| Formula | Space group | System | Method | Bulk modulus [GPa] | measured |
|---|---|---|---|---|---|
| Te2SnO6 | P21/c | - | MACE-MPA-0 (machine-learned potential) | 22 | - |
| cubic Ni | No. 225 | - | DFT-PBE | 195 | bulk modulus 177.3 GPa (fcc) |
| trigonal Cd₂BaSb₂ | No. 164 | on the lattice of BaCd2As2 | DFT (r2SCAN) | 81 | - |
| cubic Ta₄C₃N | No. 221 | - | DFT-PBE | 328 | - |